Computed values

Q: What does r2SCAN give for Pd2P2O7 [C2/c]?
A: The e⁻ polaron eff. mass is 2.0 mₑ.

Task: estimate the r2SCAN result for MnPd5Au2 [I4/mmm].
Answer: Au quadrupolar coupling constant CQ (absolute value) 125 MHz and highest zero-field quadrupole resonance frequency of the Au nuclei 63.7 MHz

Task: estimate the r2SCAN+rVV10 result for Au(NO2)(NO3)4 [P21/c].
Answer: main component Vzz of the EFG tensor at Au 6.96 ×10²¹ V/m², asymmetry parameter of the electric field gradient at Au 0.77, Au quadrupolar coupling constant CQ (absolute value) 92.1 MHz and highest zero-field quadrupole resonance frequency of the Au nuclei 50.4 MHz

Q: What does r2SCAN shifted to the HSE06 gap give for NaTeF6 [P312]?
A: The refractive index in the long-wavelength limit is 1.57, the electronic dielectric constant is 2.48, the index of refraction n for 589 nm light is 1.30, the Δn(λ → ∞) is 0.038, the Δn(589 nm) is 0.153 and the direct absorption onset at α = 1 μm⁻¹ is 1.81 eV.